When a (10-17) slab of SnBiAsS (R3m) is calculated with r2SCAN+rVV10, the specific surface energy is 0.5 J m-2.